| Formula | Space group | System | Functional | Remark | Result |
|---|---|---|---|---|---|
| silver substituted for aluminum at the (112)[11̄0] symmetrical tilt grain boundary in theta-CuAl₂ | - | substitutional at the most compressed Al site, one solute per 0.83 nm² | DFT-r2SCAN | not checked against measurements | E_seg vs. substitutional solute in bulk CuAl₂ (E_seg < 0: segregation favored) -0.37 eV |
| amorphous In-Ga-Zn-O (In:Ga:Zn = 1:2:1) | - | Ga atom (bonded to 5 O; 3.97 Å from the defect) at an O vacancy (charge +2; the missing O was bonded to 2 In and 1 Ga; nearest metals Ga at 2.4 Å, In at 2.4 Å, In at 2.4 Å, Zn at 3.0 Å and In at 3.6 Å) | DFT-r2SCAN | not checked against measurements; a learned potential made the glass; without the cell's charged background, about 0.2 eV higher per unit of positive charge; with the core hole its sign may differ | initial-state gallium 1s core-electron binding energy minus its mean value in the film without defects 0.23 eV; Ga 1s BE shift (initial state only, same atom, defective minus pristine) 0.17 eV |
| 4H-SiC | P63mc | vacancy of Si next to interstitial F, in its lowest form at each charge | DFT-HSE06 | the spin is unsure; not checked against measurements | (-/0) acceptor level above the valence band 1.84 eV; pressure coefficient of ε(0/-1) − E_V -2 meV/GPa; ∂(E_CBM − ε(0/-1))/∂P 4 meV/GPa |
| a free-standing (011) film of 8 cation layers cut from polar orthorhombic (Pca21) ZrO2 | - | polar axis c, with 3 × (O replaced by NH) on each face per 38 Å² cell | r2SCAN+rVV10 | not checked against measurements | normalised mid-film polar displacement δ/δ_bulk along the bulk displacement direction 31 %; magnitude of the in-plane cation–anion polar displacement at the film center 0.091 Å |
| subsurface interstitial N under the Ru(10-10) surface | - | the most weakly bound atom of an adsorbed layer of 4.3 N atoms/nm² (3 per cell), with the others left on the surface, most stable site 2.15 to 4.3 Å deep | BEEF-vdW on rescaled rev-vdW-DF2 geometries | the same calculation in rev-vdW-DF2 missed its lab check on pure metals | energy relative to the N adatom 2.41 eV |
| bond-breaking attack of HF with H₃O⁺ on the Si–Si bond of the Si model cluster SiH(OH)₂-SiH₃ in water | - | associative mechanism, 3 additional explicit waters, preformed etchant complex at 1 mol/L | ωB97M-V/SMD//B3LYP-D4 | this method missed its lab check | gas-phase electronic energy term in the Gibbs free energy barrier ΔG‡ at 25 °C 119.8 kJ/mol; implicit-solvent correction to the activation free energy at 25 °C -95.3 kJ/mol; zero-point vibrational energy (ZPVE) contribution to the Gibbs energy of activation at 25 °C 20.2 kJ/mol; thermal correction to ΔH‡ at 25 °C (ZPE not included) -0.7 kJ/mol; −TΔS‡ at 25 °C 53.4 kJ/mol |
| amorphous GaZnO_x (Ga/Zn = 1/2) | - | Zn atom (bonded to 4 O at 1.90 to 2.00 Å), non-defective cell, melt-quench realization 7 | HSE06 on r2SCAN geometries | such values missed their lab check; a learned potential made the glass | nuclear quadrupole coupling constant C_Q of ⁶⁷Zn 15.1 MHz |
| migration of F atoms along the symmetric Σ7 [1̄11] tilt grain boundary on the (321) plane in fcc Ir | - | - | RPBE | the same calculation in r2SCAN missed its lab check | activation energy for diffusion along [1̄11] (including any defect formation energy) 1.80 eV; activation energy for diffusion along [14̄5] (including any defect formation energy) 2.13 eV; activation energy difference relative to bulk diffusion, along the easiest direction -1.01 eV; Q_gb,min − Q_bulk + E_seg -2.54 eV |
| MoF₅* on Si-terminated tetragonal MoSi₂(112) with Cl* preadsorbed at 6.5 nm⁻² | - | A = 1.24 nm² | optB88-vdW//rev-vdW-DF2 | the same calculation in rev-vdW-DF2 missed its lab check on clean surfaces; the surface itself rearranges; the layer rearranges into a higher form than its reference, and a lower one may exist; may include a further rebuilding of the surface | E_ads (negative if bound) -1.36 eV |
| hexagonal La₂O₃ | - | nitrogen–nitrogen defect pair (NO–NO), charge +2, spin 1, on the O site with 6 La at a mean 2.73 Å and the O site with 4 La at a mean 2.39 Å, about Cs symmetry, nucleus: La with 6 O at 2.31 to 2.86 Å and 1 N at 2.70 Å, 2.7 Å from the atom with the most spin, mean of 2 alike | PBEsol on HSE06 geometries | - | net spin within the atom's Voronoi cell 0.044 electrons |
| alpha-Al₂O₃ | - | interstitial silver atom (Agᵢ), μ_tot(q = +2) = 1 μB, μ_tot(q = +1) = 0 μB | DFT-r2SCAN | the same atoms are lower as another defect; such barriers missed their lab check, and real ones can be far lower | non-radiative hole-capture barrier by Marcus theory, starting from charge state +1 0.00 eV |
| the reaction CH3C(CH3)NCH* → CH3C(CH3)N* + CH* on Al-terminated NiAl(100) | - | - | rev-vdW-DF2 | not checked against measurements | ΔE_r (each adsorbed species calculated separately) -0.98 eV |
| a 2-atom In cluster on bare wurtzite ZnO(10-10) | - | lowest form found, unreacted with the surface | HSE06+D3(BJ)//r2SCAN+rVV10 | the same calculation in r2SCAN+rVV10 missed its lab check | binding energy per atom relative to free atoms (positive = bound) 2.13 eV |
| short-circuited Ir(111)/Hf₀.₅Zr₀.₅O₂(111)/Ir(111) capacitor with the film in the ferroelectric Pca2_1 phase | - | 6 cation planes thick, ordered alloy, fcc Ir strained to fit the film, abrupt single-domain model, polarization counted from cubic fluorite, with 1/2 O removed for each outermost cation at its top interface, polarized toward the top interface, at the interface that the polarization points toward | r2SCAN+rVV10 | not checked against measurements | 2D density of O(film)···Ir(electrode) close contacts 2.2 per nm²; shortest contact distance between film O and electrode Ir atoms 2.18 Å; mean contact distance d(O_film–Ir_electrode) 2.18 Å; 2D density of Hf(film)···Ir(electrode) close contacts 19.9 per nm²; shortest contact distance between film Hf and electrode Ir atoms 2.60 Å; mean contact distance d(Hf_film–Ir_electrode) 3.23 Å |
| bare (111)-oriented platinum surface | - | surface Pt atom (bonded to 9 Pt, and to Cl and Hf of the adsorbate; 0.1 Å above the adsorbate-free surface's top heavy atom) beside intact adsorbed HfCl4, coverage 0.94 × 10¹⁴ cm⁻² | r2SCAN ΔSCF on r2SCAN+rVV10 geometries | its lab check passed, but had no case like this | E_B(Pt 4f7/2) (E_F = 0, calibrated to one experimental line) 70.98 eV; Pt 4f7/2 BE shift from the substrate signal -0.08 eV; initial-state contribution to the Pt 4f7/2 core-level shift relative to the substrate peak -0.20 eV; Pt 4f7/2 final-state shift vs. the substrate line 0.12 eV |
| excess Li atom in non-crystalline Ni₅₀Ta₅₀ | - | optimized from starting points in the largest free-volume pockets, avg. over sites | DFT-r2SCAN | this method missed its lab check; a learned potential made the glass; single hops understate the barrier to diffusion | lowest barrier for a single hop 1.16 eV |